Compound  Symmetry  Method  ε_∞
BiCu3O2(SeO3)2Cl  Pmmn, #59  DFT-LDA  9.10